Calculated properties

* FeSi-type CrSi: DFT (PBEsol) formation energy -0.37 eV per atom; vs experimental value: formation enthalpy = -53.6 kJ/mol
* Bi2S (P-3m1, No. 164): r2SCAN+D4 formation energy -0.21 eV per atom
* IrAg3 (Cmmm, No. 65): r2SCAN meta-GGA formation energy 0.17 eV per atom
* SbTeSe4 (P2/m, No. 10): r2SCAN+rVV10 formation energy -0.09 eV per atom
* Mg4Te3S (I-42m): HSE06+D3 formation energy -1.11 eV per atom
* CdSbO3 (R3, No. 146): r2SCAN+rVV10 formation energy -1.40 eV per atom
* βII-Li3VO4: r2SCAN+rVV10 formation energy -2.59 eV per atom
* Li2ZnGeO4 (Pc): r2SCAN+rVV10 formation energy -2.07 eV per atom
* Y3Mg2Os (Cmmm, No. 65): r2SCAN meta-GGA formation energy -0.19 eV per atom
* cubic ZrN: r2SCAN meta-GGA formation energy -1.94 eV per atom; vs experimental value: formation enthalpy = -365.5 kJ/mol, or -1.894 eV/atom (298 K)
* Ba2Ru3O10 (C2/m): r2SCAN meta-GGA formation energy -1.70 eV per atom
* NaNdW2O8 (I-4, No. 82): r2SCAN meta-GGA formation energy -2.74 eV per atom
* NiZn4 (I4/m, No. 87): r2SCAN meta-GGA formation energy -0.14 eV per atom
* Mg4HfN4 (Cmcm, No. 63): r2SCAN meta-GGA formation energy -1.14 eV per atom
* LiPN2 (I-42d, No. 122): r2SCAN+rVV10 formation energy -1.01 eV per atom
* Nd5AgTe4 (Immm, No. 71): r2SCAN+rVV10 formation energy -1.39 eV per atom